PBEsol on r²SCAN geometries predicts that N_O at the (10-10) IDB* inversion domain boundary in ZnO [#186] (defect charge of -1) (remark: not checked against measurements) has a ΔE_seg (site adjacent to the fault plane, nearest position, negative = segregation favored) of 0.127 eV and a ΔE_seg (most favorable site near the fault, negative = segregation favored) of -0.043 eV.